DFT results

Crystal	Symmetry	Functional	Density of states within about 0.2 eV of the Fermi level [states/eV per atom]
LiB	P63/mmc	WC	0.159